a-InGaZnO4 at a low density of 5.53 g/cm³, Ga atom (bonded to 4 O; to 5 O without the defect; 2.34 Å from the defect) at an O vacancy (charge 0; the missing O was bonded to 1 In, 2 Ga and 1 Zn; nearest metals Zn at 1.5 Å, Ga at 1.7 Å, Ga at 2.3 Å, In at 2.4 Å and Ga at 3.7 Å)
functional: HSE06 on r²SCAN geometries
remark: such values missed their lab check; a learned potential made the glass
NQCC C_Q for Ga-71: 18.3 MHz